Simulation summary

We ran MS0 on stannite SnCdCu₂S₄ (space group I4̄2m) and found that its volume per atom is 21.3 Å3/atom. When the Co-Pb compound Co₂Pb₃ (space group P4̄c2) is calculated with GGA-PBEsol (remark: doubtful), the average DOS within approximately ±0.4 eV of the Fermi level is 0.763 states/eV per atom.